First-principles data

With transition-state theory on HSE06-D3(BJ)//r2SCAN+rVV10, we obtain for the reaction [C8H17O3P]H* + RuO4 → [C8H17O3P]ORuO2(OH)* at a full inhibitor layer of octylphosphonic acid (bound by OctPO3H2 + NH2* → PC8H18O3* + NH3; 4.3 per nm²) on amorphous Si3N4 surface with 4.3 NH2 nm⁻² and 4.3 NH nm⁻² (lateral cell area 1.16 nm², under 10 Pa of gas) (remark: not checked against measurements; its edge-sharing tetrahedra may be unusually reactive; its electronic state is in doubt; one patch of a glass that a learned potential made; the slab has a lower form; with estimated vibrations) a Arrhenius activation energy of the reaction from the adsorbed state (250 °C) of 0.77 eV, a log10 of the rate constant of the reaction from the adsorbed state in s⁻¹ (250 °C) of 5.0, a log10 of the reverse rate constant in s⁻¹ (250 °C) of -13.4 and a log10 of the reaction probability per collision (250 °C) of -7.7.

With r2SCAN, we obtain for an O atom (bonded to 2 In and 2 Zn; 2.98 Å from the defect) at interstitial H (charge +1; as a hydroxyl; nearest metals Zn at 2.4 Å, In at 2.5 Å, Zn at 2.5 Å, In at 2.6 Å and In at 2.6 Å) in amorphous 4:2:3 indium-gallium-zinc oxide (remark: such values missed their lab check; a learned potential made the glass) a quadrupole coupling C_Q of ¹⁷O of -2.96 MHz and a field-gradient asymmetry η of 0.58.

With HSE06 on r2SCAN geometries, we obtain for a Ga atom (bonded to 5 O; 3.93 Å from the defect) at an O vacancy holding two H (charge 0; as two H on metals; the missing O was bonded to 1 In, 1 Ga and 2 Zn; nearest metals Ga at 1.9 Å, Zn at 2.2 Å, In at 2.4 Å, Zn at 2.5 Å and Ga at 3.5 Å) in amorphous InGaZnO4 (cooled at 3 K/ps) (remark: such values missed their lab check; a learned potential made the glass) a quadrupole coupling C_Q of ⁷¹Ga of 16.8 MHz.

With rev-vdW-DF2, we obtain for Ru(dmpd) adsorbed on Ru(10-11) (dmpd: 2,4-dimethylpentadienyl) (remark: this method missed its lab check) a formation energy (against Ru(s), CH4(g) and H2(g)) of 4.61 eV.

Calculations on the reaction Hf(NMe2)4 → C8H23HfN4* + H* (by C-H scission; Hf(NMe2)4 = tetrakis(dimethylamido)hafnium) at a full inhibitor layer of thiophene (bound by thiophene → C4H3S* + ½ H2; 4.7 per nm²), less one molecule per cell, on clean Cu(111) surface (lateral cell area 1.48 nm², under 10 Pa of gas) with transition-state theory on rev-vdW-DF2//r2SCAN+rVV10 (remark: not checked against measurements; a product has no bond to the surface, and might desorb; with estimated vibrations) yield a log10 of the reverse rate constant in s⁻¹ (250 °C) of 9.3.

With r2SCAN+rVV10, we obtain for SiH3Cl adsorbed on hydroxylated α-quartz SiO2(0001) with 9.7 geminal OH groups per nm² (coverage 0.70 × 10¹⁴ cm⁻², molecular state) (remark: this method missed its lab check) an adsorption energy (negative if bound) of -0.31 eV.

Calculations on NiSi (space group Pmmn) ((011) top surface, current in that plane and perpendicular to [100], single crystal with fully diffuse surfaces, with the a axis shorter than b) with r2SCAN + a Boltzmann size-effect model (remark: not checked against measurements; its bulk resistivity comes from a calculation that missed its lab check) yield a thin-film resistivity at 295 K (5 nm thick) of 22.6 μΩ cm, a thin-film resistivity at 295 K (10 nm thick) of 15.8 μΩ cm and a thin-film resistivity at 295 K (20 nm thick) of 12.1 μΩ cm.

Calculations on H3PO4-mediated Si–Ge bond scission in the SiGe model cluster SiH2(GeH3)-GeH3 in water (adduct-free direct pathway, 1 M etchant, 3 added explicit waters) with ωB97M-V/SMD//B3LYP-D4 (remark: this method missed its lab check) yield an electronic energy of the reactant complex relative to the separated reactants of -25.7 kJ/mol, an electronic energy of the first transition state relative to the separated reactants (Si-O forms and Si-Ge breaks) of 57.9 kJ/mol, an electronic energy of the intermediate relative to the separated reactants (with the bond broken and a new group on the center) of 50.7 kJ/mol, an electronic energy of the second transition state relative to the separated reactants (H transfer) of 54.6 kJ/mol and an electronic energy of the product complex relative to the separated reactants of -79.4 kJ/mol.

With r2SCAN+rVV10, we obtain for the reaction Si-H + NH3 → Si-NH2 + H2 of one molecule with one Si-H bond in amorphous SiCN:H with a hydrogen content of 21 at.% (simulation cell Si46N32C26H28) (at one 1.47 Å bond picked as typical, with the attacked Si bonded to 1 H, 2 N and 1 C, and the leaving H to 1 Si, in the product) (remark: the glass is a bond-switching model) a Bader charge of the attacked Si of 2.94 e and a Bader charge of the molecule's N of -1.69 e.

With PW6B95-D3(BJ)//ωB97X-D3(BJ), we obtain for gaseous CoHI(CO)2(NO) (remark: spin-contaminated) an energy of the triplet relative to the singlet of 43.7 kJ/mol.

Calculations on the gas-phase silylation Si(CH3)3(N(CH3)2) + Si2H6 → CH3N(CH3)Si(CH3)2SiH3 + SiH3CH3 with r2SCAN-D4//ωB97X-D3(BJ) (remark: not checked against measurements) yield a reaction enthalpy at 298 K of 9.6 kJ/mol.

With PBEsol (partly with r2SCAN force constants) + T-matrix and Boltzmann transport, we obtain for an Y atom occupying a Si lattice site in 3C-silicon carbide (space group F-43m, #216) (-1 charge state, excluding phonon scattering by free carriers) (remark: the same calculation in r2SCAN missed its lab check on dopants that give free carriers; the defect's scattering is probably a little low; may not be converged in the phonon mesh; from a small supercell, whose images affect the defect strongly) a lattice thermal conductivity at 300 K (1e17 defects/cm³) of 477 W/(m K), a lattice thermal conductivity at 300 K (1e18 defects/cm³) of 445 W/(m K), a lattice thermal conductivity at 300 K (1e19 defects/cm³) of 349 W/(m K) and a lattice thermal conductivity at 300 K (1e20 defects/cm³) of 185 W/(m K).